First-principles data

monoclinic VNbSc2O7 (Cm) by vdW-DF-cx -> total magnetic moment per atom 0.18 μ_B/atom